Calculated properties

[RPBE] substitutional K at the Σ7 (321)[-111] symmetric tilt grain boundary in fcc Au, boundary decorated with one K atom per 0.32 nm², elongated along its normal at 0 K with the cross-section held fixed, bicrystal cell of 44 sites, smallest width 5.1 Å, interboundary distance 12 Å (remark: not checked against measurements; the boundary with K gave way in part first, so it may depend much on the loading steps): change in the ideal tensile strength from the clean boundary's = -35.9 %
[LAK on r2SCAN geometries] amorphous Ga-Zn-O with Ga:Zn = 1:1, O atom (bonded to 2 Ga and 1 Zn; 3.28 Å from the defect) (the lower in coupling of 2 such) at an O vacancy (charge +2; the missing O was bonded to 2 Ga and 1 Zn; nearest metals Ga at 2.0 Å, Ga at 2.4 Å, Zn at 2.7 Å, Ga at 3.5 Å and Ga at 3.7 Å) (remark: such values missed their lab check; a learned potential made the glass): quadrupole coupling C_Q of ¹⁷O = 4.07 MHz
[TASK] an O vacancy near the interface of amorphous HfO2 on amorphous Al2O3, 5.5 Å into the amorphous HfO2 from interface 1 (remark: one site in one model; a lower structure may be missing; the same calculation in HSE06 missed its lab check): transition level above valence band of amorphous HfO2 (+2/0) = 4.00 eV
[DD-r2SCAN] gallium mononitride, (P_N–V_N) defect complex, total magnetization (μB): 1 for q = 0, 0 for q = -1 (remark: such values missed their lab check): relaxation energy (charge 0, from the geometry of charge -1) = 0.73 eV, Huang Rhys factor (charge 0, from the geometry of charge -1) = 24, effective phonon energy (charge 0, along the 0/-1 configuration coordinate) = 26 meV, relaxation energy (charge -1, from the geometry of charge 0) = 0.73 eV, Huang Rhys factor (charge -1, from the geometry of charge 0) = 22, effective phonon energy (charge -1, along the 0/-1 configuration coordinate) = 29 meV
[RPBE on r2SCAN geometries] Cu-site Mo in amorphous Cu50Ta50, mean value over the sites sampled (remark: not checked against measurements; a learned potential made the glass; only 1 site gave a value; sites were chosen for an easy hop of the host's atom): binding energy to a neighbouring Cu vacancy (positive if they attract) = -0.12 eV
[hybrid DFT (HSE06)] 4H-carborundum, (V_C–H_i) defect complex, at a hexagonal (h) C lattice site, total spin moment 0 μB in the +3 charge state and 1 μB in the +2 charge state, a metastable rather than ground state in the +3 charge state (remark: one charge is never the lowest (negative U); such energies were too low in their lab check): vertical emission energy if radiative (electron capture at charge +3) = 1.53 eV, vertical photoionization energy (electron release from charge +2) = 2.92 eV, vertical emission energy if radiative (hole capture at charge +2) = 0.22 eV, vertical photoionization energy (hole release from charge +3) = 1.61 eV
[r2SCAN+rVV10//rev-vdW-DF2] SiH3 adsorbate on a tetragonal MoSi2(112) slab with Si termination and a pre-existing Cl adlayer of 8.1 atoms nm⁻², simulation cell of 1.24 nm² in the surface plane (remark: the same calculation in rev-vdW-DF2 missed its lab check on clean surfaces; the surface itself rearranges; the layer rearranges into a higher form than its reference, and a lower one may exist; the layer has a lower arrangement that the search missed; may include a further rebuilding of the surface): formation energy (against SiH4(g) and H2(g)) = 0.25 eV, change in adsorption energy from the clean surface (positive if weaker) = 1.10 eV
[r2SCAN+rVV10] hafnium(IV) sulfide (P-3m1, #164), 1T, tensile strain along [2-1-10] with all other stresses allowed to relax: gap between the layers (at 0% tensile strain) = 3.000 Å, gap between the layers (at 1% tensile strain) = 3.001 Å, gap between the layers (at 2.5% tensile strain) = 3.004 Å, gap between the layers (at 5% tensile strain) = 3.007 Å, gap between the layers (at 7.5% tensile strain) = 3.005 Å, gap between the layers (at 10% tensile strain) = 2.995 Å
[DFT (r2SCAN)] rearranged form of amorphous Al2O3 with F, then modified (O replaced by 2 F: 1.8 per nm²), recoil ejection of AlF from the surface, kick along the outward surface normal applied to AlF as a unit, 1 Al-O and 3 Al-F surface bonds, Al 1.46 Å beneath the topmost atom, 1.11 nm² supercell, T = 0 K (remark: a learned potential made the glass): length of its Al-O bond to the surface (before the kick) = 1.77 Å, mean length of its Al-F bonds to the surface (before the kick) = 1.86 Å, Al-F bond length within the group (before the kick) = 1.65 Å, total Bader charge of the group (before the kick) = 1.70 e, Bader charge of the kicked Al (before the kick) = 2.53 e, mean Bader charge of the F bonded to it (before the kick) = -0.87 e
[r2SCAN molecular dynamics] Si(100)-(2×1), with one H on each dimer atom, then modified (added HCl: 2.5 per nm²), recoil ejection of SiHCl from the surface, kick along the outward normal to the group SiHCl as a whole, which has 2 Si-Si bonds to the surface and whose Si lies 3.12 Å below the highest atom, 1.18 nm² cell at 0 K (remark: this method missed its lab check on differences between elements' cohesive energies; the threshold for a recoil of one of its atoms alone could be quite different): threshold recoil energy = 6.94 eV, ratio of the threshold recoil energy to the frozen-atom removal energy = 1.50
[harmonic transition-state theory on rev-vdW-DF2] reaction Co(CH3CH(CH2)CH3)(tmeda)Cl* → Co(tmeda)Cl* + CH3CH(CH2)CH3* on Al/Co-terminated CoAl(110), tmeda: tetramethylethylenediamine (remark: this method missed its lab check on barriers; a bond is so stretched that an adsorbate may be little more than its pieces; no saddle was found on the path; further bonds break past the saddle): log10 of the forward rate constant in s⁻¹ (200 °C) = 12.4, log10 of the forward rate constant in s⁻¹ (300 °C) = 12.5, log10 of the forward rate constant in s⁻¹ (400 °C) = 12.7
[RPBE//rev-vdW-DF2] breakdown of CH2CO already adsorbed on Al/Ru-terminated RuAl(110) into CH2* and CO* (remark: not checked against measurements): reaction energy (each species adsorbed separately) = -0.87 eV